Calculated properties

r²SCAN+rVV10 run on Pnnm FeSe2(010) on R-3c Al2O3(01-12) finished: interfacial work of separation = 0.803 J/m2, minimum atom–atom distance between film and substrate = 2.55 Å, interface dipole Δ = 0.203 eV
r²SCAN+rVV10 run on Fm-3m copper (100) with a R-3m bismuth (01-15) overlayer, fit 3 finished: interfacial work of separation = 1.32 J/m2, minimum atom–atom distance between film and substrate = 2.60 Å, ΔΦ (Bi relative to Cu) = -0.638 eV
r²SCAN+rVV10 run on R-3 Te4O9 (0001) with a Pnma platinum silicide (100) overlayer (remark: this method failed a lab check: work of separation) finished: interfacial work of separation = 1.19 J/m2
r²SCAN+rVV10 run on P6_3/mmc titanium monoselenide (10-10) with an I4/m Nb5Te4 (110) overlayer finished: interfacial work of separation = 0.429 J/m2, minimum atom–atom distance between film and substrate = 2.78 Å, ΔΦ (Nb5Te4 relative to TiSe) = 0.0406 eV
r²SCAN+rVV10 run on Pnma ZrGe(110) on Fm-3m Rh(100) finished: interfacial work of separation = 4.30 J/m2, minimum atom–atom distance between film and substrate = 2.41 Å, ΔΦ (ZrGe relative to Rh) = -1.50 eV
r²SCAN+rVV10 run on I-42d cadmium germanium arsenide (110) with an Im-3m tantalum (110) overlayer (remark: this method failed a lab check: work of separation) finished: interfacial work of separation = 2.97 J/m2
r²SCAN+rVV10 run on I-42d copper gallium diselenide (110) with a Pnma strontium stannate (001) overlayer finished: interfacial work of separation = 1.14 J/m2, minimum atom–atom distance between film and substrate = 1.89 Å, interface dipole Δ = -0.974 eV
r²SCAN+rVV10 run on Im-3m W(100) on Pbam Y4C5(010), fit 2 finished: interfacial work of separation = 4.27 J/m2, minimum atom–atom distance between film and substrate = 1.98 Å, ΔΦ (W relative to Y4C5) = 1.61 eV